BrClCs$_{2}$F$_{4}$Pt (I4mm) was studied in HSE06 hybrid DFT, where its computed band gap E$_{g}$ equals 3.37 eV.
Within N12-SX, ordered Cd$_{0.5}$Zn$_{0.5}$S(110) (Pmn2$_{1}$) (10.2 Å film) is found to have a computed band gap E$_{g}$ of 2.93 eV.
Within HSE06 hybrid DFT, ordered In$_{0.5}$Al$_{0.5}$Se$_{0.375}$S$_{0.625}$ (Pm) is found to have a computed band gap E$_{g}$ of 1.50 eV.
ordered Hf$_{0.75}$Zr$_{0.25}$CoNiIn (P$\bar{4}$3m) was studied in HSE12s, where its computed band gap E$_{g}$ equals 0.00 eV.
Within HSE06 hybrid DFT, a (100) slab of niobium nickel silicide (NbNiSi$_{2}$) (P4/nmm) (5.3 Å film) is found to have a computed band gap E$_{g}$ of 0.00 eV.
D0a NbNi$_{3}$(001) (4.5 Å film) was studied in HSE06 hybrid DFT, where its computed band gap E$_{g}$ equals 0.00 eV.
Within rev-vdW-DF2, WRu2 (I41/amd) is found to have a computed band gap E$_{g}$ of 0.00 eV.
Within DFT (PBEsol), NiCu8Ga6 (R-3) is found to have a computed band gap E$_{g}$ of 0.00 eV.
Within HSE06 hybrid DFT, Cu$_{2}$GeSe$_{3}$ (Cmc2$_{1}$) is found to have a computed band gap E$_{g}$ of 0.90 eV. Experiment gives Cu2GeSe3 (Imm2) a band gap of 0.78 eV (direct).
Within HSE06 hybrid DFT, the (101) surface of Au8Al (I4/mmm) (7.2 Å film) is found to have a computed band gap E$_{g}$ of 0.00 eV.
orthorhombic MgCuSiO<sub>4</sub> (Imma) was studied in r2SCAN meta-GGA, where its computed band gap E$_{g}$ equals 0.34 eV.
An isolated sheet of SSe$_{5}$Sn$_{2}$Ta (Cm) (1 layer) was studied in HSE06+D3(BJ), where its computed band gap E$_{g}$ equals 0.00 eV.
Within HSE06 hybrid DFT, As$_{2}$B$_{5}$PSb$_{2}$ (Imm2) is found to have a computed band gap E$_{g}$ of 1.06 eV.
A (110) film of Sr2PdAg (about 13 Å thick, with Au for the outermost Ag) was studied in HSE06 hybrid DFT, where its computed band gap E$_{g}$ equals 0.00 eV.
C$_{12}$Hf$_{3}$Si$_{6}$WZr$_{2}$ (P31m) was studied in SCAN+rVV10, where its computed band gap E$_{g}$ equals 0.00 eV.
Within HISS, an isolated sheet of As$_{2}$Se$_{3}$ (P$\bar{3}$m1) (1 layer) is found to have a computed band gap E$_{g}$ of 1.40 eV. In the lab, bulk As2Se3 (amorphous) shows an optical gap of 1.8 eV (300 K, optical absorption).
PPdS(001) (P2$_{1}$3) (5.8 Å film) was studied in DFT (PBEsol), where its computed band gap E$_{g}$ equals 0.00 eV. Measurements on bulk PPdS (Pbcn) find an optical gap of 1.38 eV (single crystal, 298 K, optical transmission).
An isolated sheet of ordered ZrSe$_{1.5}$Te$_{0.5}$ (Cc) (2 layers) was studied in HSE06+D3, where its computed band gap E$_{g}$ equals 0.67 eV.
Within DFT (PBEsol), TiMnTe8 (P422) is found to have a computed band gap E$_{g}$ of 0.00 eV.
A (110) slab of zinc tin oxide (Zn$_{2}$SnO$_{4}$) (Cmmm) (4.8 Å film) was studied in GW (G₀W₀@r²SCAN), where its computed band gap E$_{g}$ equals 4.45 eV.
Within HSE12+SOC, Ti2TaGe (P4/mmm) is found to have a computed band gap E$_{g}$ of 0.00 eV.
A thin film exposing the (110) face of potassium sodium phosphide (KNa$_{2}$P) (about 8 Å thick (on the ordered crystal's own axes)) was studied in DFT (PBEsol) (remark: doubtful: the gap is so narrow that the bands may be crossed or inverted), where its computed band gap E$_{g}$ equals 0.12 eV.
Within DD-RSH-CAM, orthorhombic AlO$_{3}$Y is found to have a computed band gap E$_{g}$ of 9.13 eV.
Within HSE06 hybrid DFT, a (0001) slab of bismuth arsenide (BiAs$_{3}$) (R$\bar{3}$m) (11.0 Å film) is found to have a computed band gap E$_{g}$ of 0.00 eV.